Computed values

crystal	system	method	remark	anharmonic wavenumber (Morse estimate) [cm-1]
low-cristobalite SiO2(101) (single-silanol coverage: 4.9 nm⁻²)	band of the O-H stretch of hydrogen-bonded OH bonded to Hf and Si (one mode per cell) at the reacting site before the step O-HfCl3* + O → O-HfOCl2* + Cl (earlier: HfCl4 binds at O-H and loses Cl as HCl), cell covering 1.6 square nanometres	r²SCAN+rVV10	such values missed their lab check in r2SCAN+rVV10; rough for a hydrogen-bonded group	3326